Computed values

Ru₂Ba₃O₇ [I4/mmm] | r²SCAN | crystallographic density Dx 6.98 g/cm^3 | formation energy with respect to competing phases 10 meV atom⁻¹ | cohesive energy per atom 5.39 eV atom⁻¹ | Fermi-level density of states 0.17 per eV per atom
ScSbS₃ [P2₁/m] | r²SCAN+rVV10 | crystallographic density Dx 3.76 g/cm^3 | formation energy with respect to competing phases 48 meV atom⁻¹ | cohesive energy per atom 4.47 eV atom⁻¹
K2P2S6 [Immm] | r²SCAN+rVV10 | crystallographic density Dx 2.19 g/cm^3 | formation energy with respect to competing phases -46 meV atom⁻¹ | cohesive energy per atom 3.54 eV atom⁻¹
Fe2ReAl [Fm-3m] | r²SCAN | crystallographic density Dx 10.56 g/cm^3 | formation energy with respect to competing phases 124 meV atom⁻¹ | cohesive energy per atom 5.17 eV atom⁻¹ | Fermi-level density of states 0.69 per eV per atom
FeMoTa₄ [P4/mmm] | r²SCAN | crystallographic density Dx 14.82 g/cm^3 | formation energy with respect to competing phases 17 meV atom⁻¹ | cohesive energy per atom 7.08 eV atom⁻¹ | Fermi-level density of states 0.56 per eV per atom
ScPdSb [P63/mmc] | r²SCAN | crystallographic density Dx 7.42 g/cm^3 | cohesive energy per atom 4.45 eV atom⁻¹ | Fermi-level density of states 0.391 per eV per atom
SbO₃H [P2₁/c] | r²SCAN | crystallographic density Dx 5.17 g/cm^3 | formation energy with respect to competing phases 17 meV atom⁻¹ | cohesive energy per atom 3.97 eV atom⁻¹
Ca₄K₂Si₈O₂₁ [P-1] | r²SCAN | crystallographic density Dx 2.76 g/cm^3 | formation energy with respect to competing phases -3 meV atom⁻¹ | cohesive energy per atom 6.16 eV atom⁻¹
Ba3NiSb2O9 [P-3m1] | r²SCAN | crystallographic density Dx 7.00 g/cm^3 | formation energy with respect to competing phases -24 meV atom⁻¹ | cohesive energy per atom 5.01 eV atom⁻¹ [measured: Ba3NiSb2O9 (hexagonal elpasolite, P63mc): density = 6.64 g/cm³]
La₃Si₂ [P4/mbm] | PBEsol | crystallographic density Dx 5.87 g/cm^3 | formation energy with respect to competing phases 13 meV atom⁻¹ | Fermi-level density of states 1.28 per eV per atom [measured: density = 5.633 g/cm³ (X-ray)]
Zr2Zn2Al [Cmmm] | r²SCAN | crystallographic density Dx 6.34 g/cm^3 | formation energy with respect to competing phases 20 meV atom⁻¹ | cohesive energy per atom 4.01 eV atom⁻¹ | Fermi-level density of states 0.43 per eV per atom
YPtGa [Pnma] | r²SCAN | crystallographic density Dx 10.07 g/cm^3 | cohesive energy per atom 5.42 eV atom⁻¹ | Fermi-level density of states 0.521 per eV per atom